| formula | symmetry | case | functional | mean atomic volume [Å³ per atom] |
|---|---|---|---|---|
| Ta7Mo | Cmmm, no. 65 | (010) in-plane biaxial strain of -1.6% | optPBE-vdW | 17.8 |